Simulation summary

## wurtzite ZnO (space group P63mc), Ru on Zn's site
DD-RSH-CAM results
distance from the Ru atom to its nearest neighbour, O (charge +3): 1.76 Å
displacement of the Ru atom from the lattice site (charge +3): 0.31 Å
distance from the Ru atom to its nearest neighbour, O (charge +2): 1.85 Å
displacement of the Ru atom from the lattice site (charge +2): 0.31 Å
distance from the Ru atom to its nearest neighbour, O (charge +1): 1.96 Å
displacement of the Ru atom from the lattice site (charge +1): 0.38 Å

## PbZrO3 (space group Pbam, orthorhombic), Ru incorporated on the Zr sublattice
DFT (r2SCAN) results
distance from the Ru atom to its nearest neighbour, O (charge +1): 1.93 Å
displacement of the Ru atom from the lattice site (charge +1): 0.06 Å
distance from the Ru atom to its nearest neighbour, O (charge 0): 1.94 Å
displacement of the Ru atom from the lattice site (charge 0): 0.06 Å
distance from the Ru atom to its nearest neighbour, O (charge -1): 2.05 Å
displacement of the Ru atom from the lattice site (charge -1): 0.07 Å